Computed values

Crystal  Case  Theory  Remark  Result
R3m InGaZnO4 with 25% of the Zn atoms replaced by B (3.1×10²¹ cm⁻³)  Ga and Zn in different layers, q = 0 dopant with periodic images, r2SCAN lattice of the undoped host, site point group m  r2SCAN meta-GGA  not checked against measurements; the host is distorted throughout the cell; another form is close in energy, and other methods may prefer it  mean nearest-neighbor distance of B 1.755 Å; shortest nearest-neighbor distance of B 1.406 Å; longest nearest-neighbor distance of B 2.787 Å; displacement of B from the lattice site 0.59 Å; mean nearest-neighbor distance of the replaced atom in the undoped host 1.987 Å; mean linear lattice strain if the cell were freed -0.191 %
GaN (P63mc) with B on 1.39% of the Ga sites (6.1×10²⁰ cm⁻³)  periodic array of neutral dopants, at the undoped r2SCAN lattice, site symmetry 3m  r2SCAN meta-GGA  not checked against measurements  mean nearest-neighbor distance of B 1.666 Å; shortest nearest-neighbor distance of B 1.665 Å; longest nearest-neighbor distance of B 1.670 Å; displacement of B from the lattice site 0.01 Å; mean nearest-neighbor distance of the replaced atom in the undoped host 1.948 Å